Computed values

crystal  case  theory  remark  average length of the bonds undergoing the stretching vibration [Å]
(101) surface of α-cristobalite SiO2 with 4.9 Q³ silanols/nm²  band of the Si-O stretch of OH bonded to In and Si (mixed with the motion of the slab's own bonds; one mode per cell) at the reacting site after the step O-H* + InMe3 → O-InMe2* + CH4, 1.6 nm² cell  rev-vdW-DF2  the product may have lower forms  1.672